We ran EAM (force field) on tetragonal TaMo$_{6}$ in I4/mmm and found that its lowest Γ-point phonon frequency excluding acoustic modes (imaginary reported as negative) is 83.40 cm^-1.

When monoclinic CsAuSe$_{2}$S in C2/c is calculated with GGA-PBEsol, the lowest Γ-point phonon frequency excluding acoustic modes (imaginary reported as negative) is 24.45 cm^-1.

We ran GGA-PBEsol on cubic Fr$_{2}$Se in Fm-3m and found that its lowest Γ-point phonon frequency excluding acoustic modes (imaginary reported as negative) is 47.43 cm^-1, its relative permittivity ε$_{r}$ (electronic contribution, averaged over directions) is 4.084, its long-wavelength index of refraction (isotropic average) is 2.021 and its Δn (n$_{e}$ − n$_{o}$) is 0.000.

When monoclinic FrCuAs in C2/m is calculated with GGA-PBEsol, the lowest Γ-point phonon frequency excluding acoustic modes (imaginary reported as negative) is 25.96 cm^-1.